When H at an interstitial site adjacent to vanadium substituting for Si in 4H-silicon carbide in P63mc (4H polytype, charge -2, spin 1, on the quasi-cubic site of Si, about Cs symmetry, nucleus: C with 3 Si at 1.82 to 1.84 Å and 1 V at 2.07 Å, 2.07 Å from the atom with the most spin) is calculated with hybrid DFT (HSE06), the smallest-magnitude principal value of the ¹³C hyperfine tensor is -11.6 MHz, the intermediate-magnitude principal value of the ¹³C hyperfine tensor is -12.3 MHz, the largest-magnitude principal value of the ¹³C hyperfine tensor is -13.1 MHz and the core-polarization contribution to the ¹³C isotropic hyperfine coupling constant is 1.45 MHz.
We ran hybrid DFT (HSE06) on a Ge-vacancy complex in C (carbon) in Fd-3m (charge +1, spin 1/2, about C2h symmetry, nucleus: C with 4 C at 1.54 to 1.56 Å, 2.46 Å from the atom with the most spin, mean of 2 alike) and found that its smallest-magnitude principal value of the ¹³C hyperfine tensor is 7.24 MHz, its intermediate-magnitude principal value of the ¹³C hyperfine tensor is 7.48 MHz, its largest-magnitude principal value of the ¹³C hyperfine tensor is 14.5 MHz and its core-polarization contribution to the ¹³C isotropic hyperfine coupling constant is -2.37 MHz.